compound; functional; remark; result
a-Si29.8Ca6.1O60.9N3.2; r2SCAN+rVV10; a learned potential made the glass; "harmonic cV at 500 K 0.946 kJ/(kg K); harmonic cV at 600 K 1.00 kJ/(kg K)"
amorphous Zr76Hf14Ta10 oxide; r2SCAN+rVV10; a learned potential made the glass; "harmonic cV at 500 K 0.468 kJ/(kg K); harmonic cV at 600 K 0.484 kJ/(kg K)"
amorphous niobium silicon germanium oxide (Nb0.39Si0.37Ge0.24O2.195); r2SCAN+rVV10; "a learned potential made the glass; the cells have voids"; "harmonic cV at 100 K 0.223 kJ/(kg K); harmonic cV at 150 K 0.332 kJ/(kg K); harmonic cV at 200 K 0.418 kJ/(kg K); harmonic cV at 250 K 0.488 kJ/(kg K); harmonic cV at 300 K 0.543 kJ/(kg K); harmonic cV at 400 K 0.623 kJ/(kg K)"
amorphous Ge46Te41Se13; r2SCAN+rVV10; a learned potential made the glass; "harmonic cV at 500 K 0.257 kJ/(kg K); harmonic cV at 600 K 0.258 kJ/(kg K)"
amorphous Ni52B40P8; r²SCAN; a learned potential made the glass; "harmonic cV at 500 K 0.605 kJ/(kg K); harmonic cV at 600 K 0.622 kJ/(kg K)"
a-B0.652C0.185N0.163:H (8 at.% H, density 2.468 g/cm³); r2SCAN+rVV10; a learned potential made the glass; "harmonic cV at 100 K 0.140 kJ/(kg K); harmonic cV at 150 K 0.334 kJ/(kg K); harmonic cV at 200 K 0.557 kJ/(kg K); harmonic cV at 250 K 0.778 kJ/(kg K); harmonic cV at 300 K 0.981 kJ/(kg K); harmonic cV at 400 K 1.31 kJ/(kg K)"
amorphous Si38As29Se33; r2SCAN+rVV10; a learned potential made the glass; "harmonic cV at 100 K 0.227 kJ/(kg K); harmonic cV at 150 K 0.293 kJ/(kg K); harmonic cV at 200 K 0.335 kJ/(kg K); harmonic cV at 250 K 0.361 kJ/(kg K); harmonic cV at 300 K 0.378 kJ/(kg K); harmonic cV at 400 K 0.398 kJ/(kg K)"
a-Hf19.9Zr16.9O42.3N20.9; r2SCAN+rVV10; a learned potential made the glass; "harmonic cV at 100 K 0.130 kJ/(kg K); harmonic cV at 150 K 0.195 kJ/(kg K); harmonic cV at 200 K 0.246 kJ/(kg K); harmonic cV at 250 K 0.284 kJ/(kg K); harmonic cV at 300 K 0.312 kJ/(kg K); harmonic cV at 400 K 0.347 kJ/(kg K)"
a-Sb-Se-Ge (33 at.% Se and 14 at.% Ge, balance Sb); r2SCAN+rVV10; a learned potential made the glass; "harmonic cV at 500 K 0.244 kJ/(kg K); harmonic cV at 600 K 0.245 kJ/(kg K)"
amorphous Ti-Ta-Cu alloy (30 at.% Ta and 15 at.% Cu, balance Ti); r²SCAN; "a learned potential made the glass; some cells are partly ordered"; "harmonic cV at 100 K 0.179 kJ/(kg K); harmonic cV at 150 K 0.223 kJ/(kg K); harmonic cV at 200 K 0.244 kJ/(kg K); harmonic cV at 250 K 0.255 kJ/(kg K); harmonic cV at 300 K 0.261 kJ/(kg K); harmonic cV at 400 K 0.268 kJ/(kg K)"
a-Si30.6Sr10.5Al2.6O18N38.3; r2SCAN+rVV10; a learned potential made the glass; "harmonic cV at 500 K 0.754 kJ/(kg K); harmonic cV at 600 K 0.799 kJ/(kg K)"
a-Zr25.9Y10.1Si2.7O39.2N22.1; r2SCAN+rVV10; a learned potential made the glass; "harmonic cV at 100 K 0.177 kJ/(kg K); harmonic cV at 150 K 0.273 kJ/(kg K); harmonic cV at 200 K 0.347 kJ/(kg K); harmonic cV at 250 K 0.402 kJ/(kg K); harmonic cV at 300 K 0.441 kJ/(kg K); harmonic cV at 400 K 0.492 kJ/(kg K)"
a-Si0.57C0.291N0.139:H (21 at.% H, density 2.408 g/cm³); r2SCAN+rVV10; a learned potential made the glass; "harmonic cV at 100 K 0.196 kJ/(kg K); harmonic cV at 150 K 0.369 kJ/(kg K); harmonic cV at 200 K 0.533 kJ/(kg K); harmonic cV at 250 K 0.676 kJ/(kg K); harmonic cV at 300 K 0.796 kJ/(kg K); harmonic cV at 400 K 0.972 kJ/(kg K)"
a-Si31.7B7.9O30.2N30.2; r2SCAN+rVV10; a learned potential made the glass; "harmonic cV at 500 K 1.00 kJ/(kg K); harmonic cV at 600 K 1.08 kJ/(kg K)"
a-B0.7N0.3:H (30 at.% H, density 2.651 g/cm³); r2SCAN+rVV10; "a learned potential made the glass; the glass is under strong stress"; "harmonic cV at 100 K 0.117 kJ/(kg K); harmonic cV at 150 K 0.293 kJ/(kg K); harmonic cV at 200 K 0.506 kJ/(kg K); harmonic cV at 250 K 0.732 kJ/(kg K); harmonic cV at 300 K 0.953 kJ/(kg K); harmonic cV at 400 K 1.34 kJ/(kg K)"
amorphous silicon boron magnesium oxide (Si0.68B0.22Mg0.1O1.79); r2SCAN+rVV10; "a learned potential made the glass; the cells have voids"; "harmonic cV at 100 K 0.285 kJ/(kg K); harmonic cV at 150 K 0.440 kJ/(kg K); harmonic cV at 200 K 0.571 kJ/(kg K); harmonic cV at 250 K 0.681 kJ/(kg K); harmonic cV at 300 K 0.775 kJ/(kg K); harmonic cV at 400 K 0.920 kJ/(kg K)"